First-principles data

Compound & Symmetry & Case & Method & Softest optical mode frequency at q = 0 (negative if unstable) [cm^-1] \\
\hline
tetragonal YNiHgGe₂ & I4̄m2 & biaxial ε∥ = +2.25%, (001) plane & WC & -47.93 \\
tetragonal Ni₃CuAl₄ & P4/mmm & - & optPBE-vdW & 104.2 \\
KLiSnS2 & C2/m & at 3 GPa & PBEsol & 26.93 \\
monoclinic PdGeS₄ & P2/m & - & r2SCAN+rVV10 & 129.9 \\
AuCoSe2 & P63/mmc & on the lattice of AuCoS2 & HSE06 & -28.83 \\
trigonal InAl₂NAs₂ & P3m1 & - & vdW-DF3-opt2 & 52.85 \\
tetragonal SrRh₂B₂N & I4/mmm & P = 2.5 GPa & HSEsol & 132.2 \\
triclinic Sn₂S₃Se & P1̄ & biaxial ε∥ = -0.8%, (100) plane & r2SCAN+D3(BJ) & 69.62 \\
Zr3SiO & Cmcm & - & HSE06 & 130.6 \\
rhombohedral In₃AlSbAs₃ & R3m & - & PBEsol & 34.00 \\
trigonal TaS₂ (tantalum disulfide) & P3̄m1 & keeping the TaSe₂ lattice & rVV10 & 164.2 \\
hexagonal YHBrI & P6₃mc & - & HSE06+D3 & 11.22 \\